Within DFT-HSE06, In-site Mo in L12 Pt$_{3}$In (space group Pm-3m, No. 221) (site fraction 1/8) is found to have a substitution energy of 0.23 eV.

Cu-site Al in CuO (space group I4/m, No. 87) (site fraction 1/16) was studied in DFT-HSE06, where its substitution energy equals -6.19 eV.

Al-site Ga (site 3 of 3) in Sr$_{2}$Au$_{3}$AgAl$_{4}$ (space group C222, No. 21) (site fraction 1/12) was studied in DFT-PBEsol, where its substitution energy equals -0.04 eV.

Within optPBE-vdW, C-site N in Ti$_{3}$AlC (space group Cmcm, No. 63) (site fraction 1/6) (remark: doubtful: it includes the strain energy of another functional's geometry) is found to have a substitution energy of -2.04 eV.

Within r2SCAN+SOC, Ag-site Pd in AuAg$_{2}$ (space group I4/mmm, No. 139) (site fraction 1/18) (remark: doubtful) is found to have a substitution energy of -0.37 eV.

Zn-site Hg in Ni$_{2}$AuZn (space group P4/mmm, No. 123) (site fraction 1/8) was studied in PET-OMat-S (machine-learned potential), where its substitution energy equals 1.16 eV.

Ga-site Zr in delafossite AgGaO$_{2}$ (space group R-3m, No. 166) (site fraction 1/7) was studied in rSCAN (remark: doubtful: it includes the strain energy of another functional's geometry), where its substitution energy equals -2.93 eV.

Al-site Si in ZrPt$_{3}$Al$_{2}$ (space group P6$_{3}$/mmc, No. 194) (site fraction 1/12) was studied in DFT-HSE06, where its substitution energy equals 0.96 eV.